When LaY5C3Se3 [Cm] is calculated with r²SCAN+SOC (remark: doubtful: it includes the strain energy of another functional's geometry), the enthalpy of formation is -1.41 eV/atom.
When Fe5Al2 [R-3m] is calculated with DFT-LDA (remark: doubtful: it includes the strain energy of another functional's geometry), the enthalpy of formation is -0.23 eV/atom.
We ran r²SCAN+SOC on Y6BiSe5 [C2/m] (remark: doubtful: it includes the strain energy of another functional's geometry) and found that its enthalpy of formation is -1.86 eV/atom.
We ran MS-PBEl on Sc4Ti4SiGe3 [I4mm] (remark: doubtful: it includes the strain energy of another functional's geometry) and found that its enthalpy of formation is -0.73 eV/atom.
We ran hybrid DFT (HSE06) on keatite (SiO2) and found that its enthalpy of formation is -2.92 eV/atom. When SiO2 (low-temperature quartz, P3121) is measured, the formation enthalpy is -911.5 kJ/mol (298 K).
When an atomically thin sheet of VPtS4 [C2/m] (1L) is calculated with rVV10, the enthalpy of formation is -0.59 eV/atom.
When Ti3Mo2C5 [C2/m] is calculated with PET-OMAD-S (machine-learned potential), the enthalpy of formation is -0.61 eV/atom.
When Ti2WB2 [P4/mbm] is calculated with TM (remark: doubtful: it includes the strain energy of another functional's geometry), the enthalpy of formation is -0.70 eV/atom.
When ScNbRuRh [F-43m] is calculated with DFT-LDA (remark: doubtful: it includes the strain energy of another functional's geometry), the enthalpy of formation is -0.54 eV/atom.
When BaIr2B2 [I4/mmm] is calculated with OFR2 (remark: doubtful: it includes the strain energy of another functional's geometry), the enthalpy of formation is -0.56 eV/atom.
When Fe8Pt2NiPd [C2/m] is calculated with DFT (r2SCAN) (remark: doubtful: it includes the strain energy of another functional's geometry), the enthalpy of formation is -0.09 eV/atom.
When ScNi2Pt2Au [Imm2] is calculated with MACE-MPA-0 (machine-learned potential), the enthalpy of formation is -0.55 eV/atom.
When Ti2TaNi2Al5 [P4/mbm] is calculated with DFT (PBEsol), the enthalpy of formation is -0.42 eV/atom.
When CaZnP [C2/m] is calculated with BEEF-vdW (remark: doubtful: it includes the strain energy of another functional's geometry), the enthalpy of formation is -0.77 eV/atom.
When CdZnS2 [P-4m2] is calculated with PET-OMat-S (machine-learned potential), the enthalpy of formation is -0.72 eV/atom.
We ran TM on Hf2Se3 [R-3] (remark: doubtful: it includes the strain energy of another functional's geometry) and found that its enthalpy of formation is -1.30 eV/atom.